Calculated properties

formula & symmetry & case & method & remark & result \\
\hline
loss of one H atom from adsorbed CH$_{3}$CH(CH$_{3}$)OH to the Mo(110) surface, leaving CH$_{3}$CH(CH$_{2}$)OH* and H*, at a N(CH$_{3}$)$_{2}$ precoverage of 4.5 per nm² & - & A = 1.12 nm² & r²SCAN+rVV10//rev-vdW-DF2 & the same calculation in rev-vdW-DF2 missed its lab check on clean surfaces' barriers; the layer rearranges into a higher form than its reference, and a lower one may exist; it binds differently on the clean surface & change in transition-state energy from the clean surface, with both energies relative to the gas 1.00 eV \\
amorphous oxide of Ga and Zn in the atomic ratio 1:2 & - & Ga atom (with a share of the trapped electrons; neighbours O at 1.83, 1.89 and 1.90 Å; nearest metal Zn at 2.58 Å; 1.59 Å from the defect) at an O vacancy (charge 0; the missing O was bonded to 1 Ga and 2 Zn; nearest metals Zn at 1.3 Å, Ga at 1.6 Å, Zn at 1.7 Å, Zn at 3.4 Å and Ga at 3.5 Å) & r2SCAN & a learned potential made the glass & Δn$_{s}$ in the atomic sphere relative to the same atom without the defect 0.05 \\
initially bare α-Al2O3(1-102), after replacing 4.1 O per nm² by 2 Cl each & - & 1.22 nm² cell & r²SCAN+rVV10 & a rebuilt layer, which a real surface needn't reach; from a provisional projection & mean Cl-Al ICOHP for added Cl bonded to 2 Al -4.51 eV; mean ICOBI per Cl–Al bond, added Cl with 2 Al neighbours 0.51 \\
w-aluminum nitride & - & substitutional Sr impurity at the Al site (SrAl), charge +1, spin 1, about Cs symmetry, nucleus: Al with 4 N at 1.85 to 1.94 Å, 1.94 Å from the atom with the most spin, mean of 2 alike & PBEsol on HSE06 geometries & - & ²⁷Al quadrupolar coupling constant 7.97 MHz; N↑ − N↓ in the atom's Voronoi cell 0.002 electrons \\
OsAl & Pm$\bar{3}$m & substrate-free layer, 1.06 nm thick, parallel to the (110) plane, 5-layer slab at 300 K, current in the [001] direction & PBEsol on rescaled r²SCAN geometries & not checked against measurements & ballistic-limit G/W (chemical potential shift Δμ = -0.2 eV) 15.2 G₀/nm; ballistic-limit G/W (chemical potential shift Δμ = -0.1 eV) 15.2 G₀/nm; ballistic-limit G/W (chemical potential shift Δμ = +0.1 eV) 14.6 G₀/nm; ballistic-limit G/W (chemical potential shift Δμ = +0.2 eV) 13.4 G₀/nm \\
the gas-phase dissociative ionization e⁻ + WO2H(OiPr) → W(O)H(OiPr)⁺ + O + 2 e⁻ & - & - & CCSD(T)//ωB97X-D3(BJ) & not checked against measurements; some of this molecule's thresholds have a large triples correction & thermochemical onset at 0 K 15.03 eV \\
hafnon (hafnium silicate) & - & N-B pair (NO–BSi), charge -1, spin 1/2, about Cs symmetry, nucleus: Hf with 7 O at 2.11 to 2.36 Å and 1 N at 2.24 Å, 2.24 Å from the atom with the most spin & r²SCAN on HSE06 geometries & the isotropic part lacks core polarization & ¹⁷⁷Hf isotropic hyperfine parameter a$_{iso}$ -22.0 MHz; axial part (A∥ − A$_{iso}$)/2 of the ¹⁷⁷Hf hyperfine tensor -0.57 MHz \\
shorted capacitor of polar (Pca21) Hf0.5Zr0.5O2 (001) on Ti-ended TiN(111) and under Ta-ended TaN(111) & - & 8 cation planes thick, ordered alloy, rock-salt TiN and rock-salt TaN strained to fit the film, abrupt single-domain model, polarization counted from cubic fluorite, polarized away from the top interface & r²SCAN+rVV10 & the same calculation in HSE06 missed its lab check; an electrode reconstructed; the film became distorted at an interface & Schottky barrier for electrons Φ$_{Bn}$ (P away from the contact) 1.00 eV; electron SBH at the interface on the head side of the polarization vector 0.35 eV; p-type SBH (polarization away from the interface) 3.57 eV; Φ$_{p}$ (P pointing toward the interface) 4.23 eV \\
bixbyite indium(III) oxide & Ia$\bar{3}$ & substitutional Sc impurity at the In site (ScIn), In site with C2 symmetry, charge state +2, free-carrier scattering neglected, defect concentration 1 × 10²⁰ cm⁻³ & HSE06 (partly with r²SCAN force constants) + T-matrix and Boltzmann transport & the same calculation in r2SCAN missed its lab check on dopants that give free carriers & lattice thermal conductivity at 300 K with defect scattering from the mass difference only 12.4 W m⁻¹ K⁻¹ \\
single aluminum atom supported on bare m-HfO$_{2}$($\bar{1}$11) & - & - & r²SCAN+rVV10 & - & shortest adatom–O bond length at the saddle point of the hop with the lowest activation energy 2.13 Å; height above the topmost atom of the clean surface at the saddle point of the lowest-barrier hop 0.87 Å; net atomic charge from Bader analysis at the saddle of the easiest hop 0.51 e; abs(m$_{s}$) of the adatom from Hirshfeld partitioning, saddle point of the lowest-barrier hop 0.32 Bohr magnetons \\
reaction Ir(EtCp)(chd)* → Ir(cyclo[C(CHCH3)CHCHCHCH])(chd)* + H* on Ir(111) precovered with 5.6 NH per nm² & - & 1.61 nm² cell, chd: 1,3-cyclohexadiene & rev-vdW-DF2 & the barrier may be too high, as the path starts above the reactants' lowest state; counts from the reactant's rearranged layer; the top may be too high, as its layer is in a higher form than the reactant's; the search may have missed a lower arrangement of the layer & breaking C-H bond distance at the TS 1.57 Å; transition-state imaginary-mode wavenumber with immobile slab atoms, sign dropped 873 1/cm; net QTAIM charge on the adsorbate in the transition state -0.02 e; ZPE correction to the forward barrier -0.15 eV \\
NiSi (nickel monosilicide) & Pnma & substrate-free layer, 1.11 nm thick, parallel to the (001) plane, atomic layers: 16, termination: Si on Ni (both surfaces), as-cut outer layer spacing: 0.59 Å, adsorbate: F (ordered, top surface), coverage: 5.9 atoms/nm² & r2SCAN & not checked against measurements & [E(slab + n F) − E(slab) − (n/2) E(F$_{2}$)]/n without ZPE -4.66 eV \\
amorphous InGaZnO4 of low density (4.75 g/cm³) & - & Ga atom (with a share of the trapped electrons; neighbours O at 1.85, 1.88 and 1.89 Å; nearest metal Zn at 2.45 Å; 4.6 Å from the defect) at interstitial H (charge -1; as a hydroxyl; nearest metals Zn at 2.6 Å, Zn at 2.7 Å, In at 3.0 Å, Ga at 3.5 Å and In at 3.8 Å) & r2SCAN & such values missed their lab check; a learned potential made the glass; the structure isn't a minimum in HSE06; metals trap two of the electrons, and in HSE06 such forms are almost never as stable as charge +1; includes a lasting rearrangement of the glass & quadrupole interaction constant C_Q of the ⁷¹Ga nucleus -16.1 MHz; asymmetry parameter of the nuclear quadrupole interaction 0.34 \\
A-type lanthana & - & Zr-Si pair (ZrLa–SiLa), lowest-energy configuration for each charge state & r2SCAN & not checked against measurements & defect relaxation volume in charge state +2 at E$_{F}$ = E$_{VBM}$ -7.3 Å³; trace of the relaxation volume tensor for q = +2, E$_{F}$ at the CBM -6.7 Å³; slope of defect formation energy vs. (001) biaxial tensile strain, charge state +2, Fermi level at VBM 472 meV/%; strain derivative of the defect formation energy for uniaxial stress along [100] (tensile strain positive), charge state +2, E$_{F}$ at the VBM, minimum over defect orientations 88 meV/%; upper limit over orientations of the formation energy vs. tensile strain slope, uniaxial stress along [100], charge +2, Fermi energy at the valence band edge 91 meV/% \\
bare rutile GeO$_{2}$(110) & - & ordered monolayer of the thiol C8H18S (R-SH → RS* + H*, R = octyl, H* on a surface anion), 3.74 molecules/nm², 2 per cell & rev-vdW-DF2 & sensitive to the slab's thickness & gauche defect count of the molecular tails 0 per cell; mean count of surface attachment bonds 1 per molecule; average length of the bonds between the molecule's sulfur and surface germanium 2.34 Å \\
oxygen vacancy in amorphous In–Zn–O (In:Zn = 2:1) & - & 168-atom cell, configuration 3 & DD-PBE0 + transition-state theory with r²SCAN prefactors & a learned potential made the glass; not checked against measurements; corrected for the glass's own relaxation; a lower path may be missing & common logarithm of the pre-exponential diffusion constant D₀ in cm² s⁻¹, charge state +2, 100 to 400 °C -0.8 \\